DFT results

orthorhombic RbKPdBr₄ [Pmmm] was studied in MVS, where its average electron effective mass equals 1.02 m_0. Ra3SrTe4 [Cmmm] was studied in DFT-LDA (remark: doubtful), where its average electron effective mass equals 0.36 m_0.